{"formula": "reaction Ta((CH3)3CN)(HN(CH3)2)N* → Ta((CH3)3CN)N* + HN(CH3)2* on N-terminated ε-TaN(10-11)", "xc": "rev-vdW-DF2", "remark": "the barrier may be far too high, as the path may not begin at the reactant's lowest pose; the saddle is mainly another motion than the bond's breaking", "breaking Ta-N bond distance at the TS [Å]": 3.63, "magnitude of the imaginary vibrational wavenumber at the saddle point, slab kept rigid [1/cm]": 160, "Q_ads^TS (Bader, net) [e]": -0.53, "change in forward activation energy on including zero-point energy [eV]": -0.09}